Calculated properties

HfS (I41md) (-3% biaxial strain in the (001) plane) was studied in PBEsol, where its volume per atom equals 16 A^3/atom.
SnP (R3m) was studied in r2SCAN+rVV10 (remark: without LO-TO splitting), where its highest phonon wavenumber at q = 0 (without LO–TO splitting) equals 316 cm^-1.
Na2PbCdCl6 (R3) (+1.5% uniaxial strain along [1-100]) was studied in PBEsol, where its lowest zone-centre optic mode frequency (negative when imaginary) equals 59.51 cm^-1, its mean electronic dielectric constant ε_∞ equals 3.501 and its n_∞ (orientational average) equals 1.871.
Within PBEsol, NiAl4Ge (P4/mmm) is found to have a mean density of states in a window of roughly ±0.2 eV centred on E_F of 0.317 states/eV per atom.
Mn2Ge (P63/mmc) (+1% biaxial strain in the (0001) plane, other dimensions held) was studied in SevenNet-0 (machine-learned potential) (remark: without LO-TO splitting), where its highest phonon wavenumber at q = 0 (without LO–TO splitting) equals 216 cm^-1.
Within HSE06, Be3Zn2Se2Te3 (R3m) is found to have a volume per atom of 23 A^3/atom.
Na2SiS3 (Cmc21) was studied in r2SCAN+D3(BJ)-ATM, where its conduction-band effective mass equals 0.76 m0.
Within HSEsol, BeMn3Se4 (Cm) is found to have a calculated energy band gap of 3.1 eV.
Within PBEsol, ZnTl2SnAs4 (I-42m) is found to have a volume per atom of 28 A^3/atom.
BiSb3S4Te2 (Cm) (+2% uniaxial strain along [010]) was studied in MACE-MPA-0+D3(BJ) (machine-learned potential) (remark: without LO-TO splitting), where its highest phonon wavenumber at q = 0 (without LO–TO splitting) equals 252 cm^-1.
Within HSE06+BSE, cubic SrF2 (Fm-3m) is found to have a binding energy of the lowest Q = 0 exciton of 1.359 eV, a first bright exciton energy E_X of 7.814 eV and an index of refraction n at a wavelength of 589 nm accounting for electron-hole attraction of 1.565. When it is measured, the refractive index is 1.44.
Within PBEsol, Nb4ZnGeC2 (P-6m2) is found to have an intrinsic resistivity at 300 K of 65 μΩ·cm.
Within r2SCAN, SrCdOSe (P63mc) is found to have a m_h* (harmonic average over directions) of 0.444 m0.
Within B1WC, MgZn4S5 (R3m) is found to have a calculated energy band gap of 3.3 eV.
Within LDA, TaV3S4Se4 (P3m1) is found to have a mean density of states in a window of roughly ±0.4 eV centred on E_F of 0.671 states/eV per atom, a degree of spin polarisation around E_F of -9.27 % and a largest atomic spin magnetic moment of 0.651 Bohr magnetons.
AlGaPN (I-4m2) was studied in r2SCAN+rVV10, where its mean density of states in a window of roughly ±0.4 eV centred on E_F equals 0.280 states/eV per atom.
BaRh2GaAs (I4mm) (+1% biaxial strain in the (100) plane, other dimensions held) was studied in r2SCAN, where its calculated energy band gap equals 0.0 eV.
Within HSE06, ScHfAg (P21/m) is found to have a mean density of states in a window of roughly ±0.4 eV centred on E_F of 0.622 states/eV per atom.
Within r2SCAN, RaPdCl6 (R-3m) is found to have a m_h* (harmonic average over directions) of 1.597 m0.
CaYPd4In2 (P-6m2) was studied in MACE-MPA-0 (machine-learned potential), where its lowest zone-centre optic mode frequency (negative when imaginary) equals 47.46 cm^-1.
Within PBEsol, TaPd2P2 (P-3m1) is found to have a bulk elastic modulus of 187 GPa.
CuAg2C3N3Se3 (Cm) was studied in LDA, where its E_form equals 0.4 eV atom⁻¹.
Cd5MgSe3Te3 (P3m1) was studied in r2SCAN, where its m_h* (harmonic average over directions) equals 0.305 m0.
MoN2 (P-6m2) (+1.5% biaxial strain in the (0001) plane) was studied in PBEsol, where its volume per atom equals 10 A^3/atom.